DFT results

Formula, Case, Theory, Remark, Result
amorphous indium gallium zinc oxide with an atomic ratio of In:Ga:Zn = 2:1:1, "In atom (neighbours O at 2.09, 2.14, 2.16, 2.17, 2.25 and 2.30 Å; nearest metal Zn at 2.91 Å; 4.92 Å from the defect) at an O vacancy (charge +1; the missing O was bonded to 2 In and 1 Ga; nearest metals In at 2.0 Å, In at 2.1 Å, Ga at 2.8 Å, Zn at 3.7 Å and Ga at 3.8 Å)", HSE06 on r2SCAN geometries, a learned potential made the glass; this form is never the stable one in HSE06, net s spin on the atom (in its PAW sphere) 0.001 electrons; net p spin on the atom (in its PAW sphere) 0.001 electrons; net d spin on the atom (in its PAW sphere) 0.000 electrons
amorphous indium gallium zinc oxide with an atomic ratio of In:Ga:Zn = 2:1:3, "In atom (neighbours O at 2.12, 2.13, 2.13, 2.16 and 2.18 Å; nearest metal Zn at 3.13 Å; 4.85 Å from the defect) at an O vacancy (charge +1; the missing O was bonded to 3 In and 1 Zn; nearest metals Zn at 1.9 Å, In at 2.1 Å, In at 2.6 Å, In at 2.6 Å and In at 3.2 Å)", LAK on r2SCAN geometries, a learned potential made the glass; it may ionize in a larger cell; this form is never the stable one in HSE06, net s spin on the atom (in its PAW sphere) 0.002 electrons; net p spin on the atom (in its PAW sphere) 0.002 electrons; net d spin on the atom (in its PAW sphere) 0.001 electrons
amorphous oxide of In and Zn in the atomic ratio 1:1, "In atom (neighbours O at 2.10, 2.15, 2.15, 2.16, 2.28 and 2.31 Å; nearest metal Zn at 2.99 Å; 3.07 Å from the defect) at interstitial H (charge 0; as H on metal; nearest metals Zn at 1.7 Å, Zn at 1.8 Å, In at 3.0 Å, In at 3.1 Å and Zn at 3.2 Å)", HSE06 on r2SCAN geometries, a learned potential made the glass; the structure isn't a minimum in HSE06; this form is never the stable one in HSE06, net s spin on the atom (in its PAW sphere) -0.002 electrons; net p spin on the atom (in its PAW sphere) -0.002 electrons; net d spin on the atom (in its PAW sphere) 0.000 electrons
amorphous oxide of Ga and Zn in the atomic ratio 2:1, "Ga atom (neighbours O at 1.81, 1.81, 1.92 and 1.93 Å; nearest metal Zn at 2.85 Å; 3.94 Å from the defect) at an O vacancy (charge +1; the missing O was bonded to 2 Ga and 1 Zn; nearest metals Zn at 1.6 Å, Ga at 1.7 Å, Ga at 2.7 Å, Ga at 3.2 Å and Ga at 3.5 Å)", LAK on r2SCAN geometries, a learned potential made the glass; this form is never the stable one in HSE06, net s spin on the atom (in its PAW sphere) -0.001 electrons; net p spin on the atom (in its PAW sphere) -0.001 electrons; net d spin on the atom (in its PAW sphere) 0.001 electrons
amorphous indium gallium zinc oxide with an atomic ratio of In:Ga:Zn = 5:1:3, "O atom (neighbours In at 2.12 Å (which has 6 O), In at 2.12 Å (4 O), In at 2.14 Å (4 O), In at 2.23 Å (6 O); 2.61 Å from the defect) at an O vacancy (charge +1; the missing O was bonded to 4 In; nearest metals In at 2.0 Å, In at 2.3 Å, In at 2.4 Å, In at 2.6 Å and In at 3.7 Å)", r2SCAN, a learned potential made the glass; it may ionize in a larger cell; this form is never the stable one in HSE06, net s spin on the atom (in its PAW sphere) 0.008 electrons; net p spin on the atom (in its PAW sphere) 0.060 electrons
amorphous indium gallium zinc oxide with an atomic ratio of In:Ga:Zn = 10:1:1, "O atom (neighbours In at 2.11 Å (which has 4 O), In at 2.18 Å (6 O), In at 2.24 Å (6 O), In at 2.49 Å (7 O); 3.71 Å from the defect) at an O vacancy (charge +1; the missing O was bonded to 4 In; nearest metals In at 2.2 Å, In at 2.3 Å, In at 2.4 Å and In at 2.7 Å)", r2SCAN, a learned potential made the glass; it may ionize in a larger cell; this form is never the stable one in HSE06, net s spin on the atom (in its PAW sphere) 0.003 electrons; net p spin on the atom (in its PAW sphere) 0.031 electrons
amorphous oxide of Ga and Zn in the atomic ratio 1:2, "Zn atom (neighbours O at 1.97, 2.00, 2.01 and 2.05 Å; H at 1.78 Å; nearest metal Zn at 2.62 Å; 1.78 Å from the defect) at interstitial H (charge 0; as H on metal; nearest metals Zn at 1.8 Å, Zn at 1.8 Å, Zn at 2.0 Å, Zn at 2.6 Å and Ga at 2.8 Å)", LAK on r2SCAN geometries, a learned potential made the glass; the structure isn't a minimum in HSE06; this form is never the stable one in HSE06, net s spin on the atom (in its PAW sphere) -0.010 electrons; net p spin on the atom (in its PAW sphere) -0.002 electrons; net d spin on the atom (in its PAW sphere) 0.074 electrons
amorphous In-Ga-Zn oxide (In:Ga:Zn = 5:1:6), "In atom (neighbours O at 2.06, 2.08, 2.11 and 2.22 Å; H at 2.09 Å; nearest metal Zn at 3.06 Å; 2.09 Å from the defect) at interstitial H (charge 0; as H on metal; nearest metals Zn at 1.8 Å, Zn at 1.8 Å, In at 2.1 Å, Zn at 2.9 Å and In at 3.5 Å)", HSE06 on r2SCAN geometries, a learned potential made the glass; the structure isn't a minimum in HSE06; this form is never the stable one in HSE06, net s spin on the atom (in its PAW sphere) -0.007 electrons; net p spin on the atom (in its PAW sphere) -0.003 electrons; net d spin on the atom (in its PAW sphere) 0.012 electrons
amorphous oxide of Ga and Zn in the atomic ratio 1:5, "H atom (neighbours Zn at 1.67 Å (which has 3 O), Zn at 1.78 Å (4 O); nearest O at 2.46 and 2.71 Å) at interstitial H (charge 0; as H on metal; nearest metals Zn at 1.7 Å, Zn at 1.8 Å, Zn at 3.1 Å, Zn at 3.3 Å and Ga at 3.3 Å)", r2SCAN, a learned potential made the glass; the structure isn't a minimum in HSE06; this form is never the stable one in HSE06, net s spin on the atom (in its PAW sphere) 0.075 electrons
amorphous indium gallium zinc oxide with an atomic ratio of In:Ga:Zn = 1:3:2, "Ga atom (neighbours O at 1.87, 1.87, 1.92, 2.02 and 2.21 Å; nearest metal Zn at 2.91 Å; 2.2 Å from the defect) at interstitial H (charge 0; as H on metal; nearest metals Zn at 1.9 Å, In at 2.2 Å, Ga at 2.2 Å, Ga at 3.1 Å and Ga at 3.3 Å)", r2SCAN, a learned potential made the glass; the structure isn't a minimum in HSE06; this form is never the stable one in HSE06, net s spin on the atom (in its PAW sphere) -0.006 electrons; net p spin on the atom (in its PAW sphere) -0.007 electrons; net d spin on the atom (in its PAW sphere) 0.002 electrons
amorphous indium gallium zinc oxide with an atomic ratio of In:Ga:Zn = 3:1:2, "Zn atom (neighbours O at 1.84, 1.93 and 1.95 Å; nearest metal Zn at 2.82 Å; 2.22 Å from the defect) at an O vacancy (charge +1; the missing O was bonded to 1 In, 1 Ga and 2 Zn; nearest metals In at 1.8 Å, Zn at 2.2 Å, Zn at 2.6 Å, Ga at 3.0 Å and Ga at 3.6 Å)", r2SCAN, a learned potential made the glass; this form is never the stable one in HSE06, net s spin on the atom (in its PAW sphere) 0.004 electrons; net p spin on the atom (in its PAW sphere) 0.011 electrons; net d spin on the atom (in its PAW sphere) 0.010 electrons
amorphous indium gallium zinc oxide with an atomic ratio of In:Ga:Zn = 1:2:1, "O atom (neighbours Ga at 1.90 Å (which has 3 O), Ga at 1.91 Å (5 O), Zn at 2.09 Å (5 O), In at 2.28 Å (6 O); 2.95 Å from the defect) at an O vacancy (charge +1; the missing O was bonded to 2 Ga and 1 Zn; nearest metals Ga at 1.7 Å, Zn at 2.0 Å, Ga at 2.6 Å, Zn at 3.4 Å and Ga at 3.5 Å)", r2SCAN, a learned potential made the glass; this form is never the stable one in HSE06, net s spin on the atom (in its PAW sphere) 0.004 electrons; net p spin on the atom (in its PAW sphere) 0.037 electrons